Simulation summary

clean (110) surface of molybdenum, reaction [C4H9S]* + Ru(tmm)(CO)3 → [C4H9S]Ru(tmm)(CO)2* + CO (Ru(tmm)(CO)3 = tricarbonyl(trimethylenemethane)ruthenium) at a full inhibitor layer of butanethiol (bound by BuSH → C4H9S* + ½ H2; 5.9 per nm²), less one molecule per cell,, 1.54 nm² supercell
functional: r2SCAN+rVV10
remark: not checked against measurements
reaction energy with the products still adsorbed, referenced to the separated reactants: -0.06 eV